DFT results

With ωB97M-V//ωB97X-D3(BJ), we obtain for the breakup of the free diatomic anion IO⁻ into O⁻ and a neutral iodine atom (remark: not checked against measurements) an energy of dissociation at 0 K of 3.01 eV. With PBEsol on r2SCAN+rVV10 geometries, we obtain for B_Al at the 180° domain wall parallel to (213̄0) in hexagonal wurtzite AlN (IDB*-type domain wall, kink period 2½ cells, stepping by propagation of existing kinks, biaxially strained -2% normal to the polar direction, charge 0, one defect for every 81 Å² of wall) (remark: not checked against measurements) a defect binding energy at the domain wall, where positive values favor binding of 0.287 eV and an unsigned energy difference of the defect between the two domains of 0.000 eV. With r2SCAN+rVV10, we obtain for H/m-HfO₂(001), hydroxylated, 7.6 bridging OH nm⁻² (adsorbate loading of 0.95 per nm²) a Bader net charge on the adsorbed molecule or its fragments of 0.59 e, an adsorbate-induced shift of the vacuum level of -0.41 eV and an absolute value of the Hirshfeld magnetic moment on the adsorbate of 0.01 Bohr magnetons. With ωB97M-V/C-PCM//B3LYP-D4 with no outer waters and a literature proton hydration energy, we obtain for the ionization equilibrium [Co(H₃SiO₄)(H₂O)₅]⁺ ⇌ H⁺ + [Co(H₃SiO₄)(OH)(H₂O)₄] in aqueous media (ligand, in any protonation state: silicate) (remark: the same calculation in ωB97M-V/SMD missed its lab check) an acid dissociation constant (pKa) at 25 °C of 9.2.